{"formula": "pristine molybdenum (110) substrate", "case": "surface Mo atom (bonded to 10 Mo, and to C and O of the adsorbate; 0.1 Å above the adsorbate-free surface's top heavy atom; one of 6 alike) beside the adsorbed product of the step W(CO)5* → W(CO)4* + CO* (earlier: W(CO)6 dissociates at its bond to CO), 0.89 nm⁻² coverage", "xc": "r2SCAN+rVV10", "remark": "the product may have lower forms", "length of the shortest molybdenum–molybdenum bond [Å]": 2.57, "largest bond length d(Mo–Mo) [Å]": 3.24, "molybdenum–carbon bond distance to the adsorbate [Å]": 2.34, "molybdenum–oxygen bond distance to the adsorbate [Å]": 2.40}